Computed values

1. SmCo3B2 [No. 191]: r2SCAN (remark: With all its spins parallel, the crystal lies 20 meV per spin above this order in r2SCAN, which is far less than in the model. So its spins don't follow the model, and none of these values can be relied on) average spin moment per Co atom including induced moments 0.44 μB
2. VOCl [No. 59]: r2SCAN+U+rVV10 average spin moment per V atom including induced moments 2 μB
3. CrFeP [No. 62]: r2SCAN average spin moment per Cr atom including induced moments 2.75 μB, average spin moment per Fe atom including induced moments 0.27 μB
4. GdC6N9 [Cmcm]: r2SCAN average spin moment per Gd atom including induced moments 7 μB
5. Na2MnSe3 [C2/m]: r2SCAN average spin moment per Mn atom including induced moments 3 μB
6. BaLaCr2O8 [C2]: r2SCAN average spin moment per Cr atom including induced moments 0.50 μB
7. double perovskite La2NiIrO6: r2SCAN+U average spin moment per Ni atom including induced moments 2 μB, average spin moment per Ir atom including induced moments 1 μB
8. Rb2NaCrO4 [No. 4]: r2SCAN+U average spin moment per Cr atom including induced moments 1 μB
9. CrN [I41md]: r2SCAN (remark: With all its spins parallel, the crystal lies 47 meV per spin above this order in r2SCAN, which is far less than in the model. So its spins don't follow the model, and none of these values can be relied on) average spin moment per Cr atom including induced moments 1.36 μB
10. Sr3Fe2MoO9 [No. 164]: r2SCAN average spin moment per Fe atom including induced moments 4.71 μB
11. Hf2V3Ge [No. 194]: r2SCAN average spin moment per V atom including induced moments 1.26 μB
12. CuFe2O4 [No. 91]: r2SCAN average spin moment per Cu atom including induced moments 0.86 μB
13. SrFeF6 [P-1]: r2SCAN+U average spin moment per Fe atom including induced moments 4 μB
14. MgNiCo3O8 [No. 166]: r2SCAN+U average spin moment per Ni atom including induced moments 2 μB, average spin moment per Co atom including induced moments 1 μB
15. PbMoF5 [No. 15]: r2SCAN+U average spin moment per Mo atom including induced moments 3 μB
16. NiIr3 [C2/m]: r2SCAN average spin moment per Ni atom including induced moments 1.02 μB
17. VPdAu [No. 107]: r2SCAN average spin moment per V atom including induced moments 2.03 μB
18. CaCoSi2 [R-3m]: r2SCAN average spin moment per Co atom including induced moments 0.85 μB
19. CrBe12 [No. 139]: r2SCAN average spin moment per Cr atom including induced moments 1.95 μB
20. BiGaCrO6 [No. 102]: r2SCAN average spin moment per Cr atom including induced moments 2 μB
21. Li6VCl8 Suzuki phase: r2SCAN+U average spin moment per V atom including induced moments 3 μB
22. KFeCl2F [No. 123]: r2SCAN+U average spin moment per Fe atom including induced moments 4 μB
23. Sc4CoGa [C2/c]: r2SCAN average spin moment per Co atom including induced moments 1.5 μB
24. FrCoPO4 [No. 33]: r2SCAN+U average spin moment per Co atom including induced moments 3 μB
25. LiPbCrCl6 [P-31c]: r2SCAN+U average spin moment per Cr atom including induced moments 3 μB
26. Na2CoCl4 [Pnma]: r2SCAN+U (remark: Some of its fitted couplings may be false, so none of these values can be relied on) average spin moment per Co atom including induced moments 3 μB
27. Rb3Sc2CrS6 [No. 12]: r2SCAN average spin moment per Cr atom including induced moments 3 μB
28. TaCoIrZn [No. 216]: r2SCAN average spin moment per Co atom including induced moments 1.25 μB
29. CsLaMnS3 [No. 63]: r2SCAN average spin moment per Mn atom including induced moments 4.92 μB
30. NaY2IrO6 [No. 14]: r2SCAN average spin moment per Ir atom including induced moments 2 μB
31. blödite-type Na2Fe(SO4)2·4H2O: r2SCAN+U average spin moment per Fe atom including induced moments 4 μB
32. EuAg2SnS4 [No. 23]: r2SCAN+U average spin moment per Eu atom including induced moments 6.99 μB